First-principles data

At the PBEsol+SOC level, NpCuPO [P4/nmm] shows a density of states within about 0.2 eV of the Fermi level of 1.274 states/eV per atom, a largest spin moment on one atom of 2.785 μB and a largest orbital moment on one atom, in size of 2.317 μB.

At the MS-PBEl level, Al2NiPt [P4/mmm, No. 123] shows a density of states within about 0.2 eV of the Fermi level of 0.377 states/eV per atom, a mean Fermi velocity of 7.691 10⁵ m/s and an energy relative to the Fm-3m structure of 27.42 meV/atom.

According to r2SCAN meta-GGA, Pt5Rh2 [C2/m, No. 12] (uniaxial strain ∥ [100]: +2%) has a density of states within about 0.2 eV of the Fermi level of 1.792 states/eV per atom, an energy relative to the unstrained cell of 3.367 meV/atom and a uniaxial stress, positive in tension of 3.538 GPa.

At the DFT-LDA level, NiFe2W [P4/mmm, No. 123] shows a density of states within about 0.2 eV of the Fermi level of 0.907 states/eV per atom, a mean Fermi velocity of 2.702 10⁵ m/s and a largest spin moment on one atom of 0.000 μB.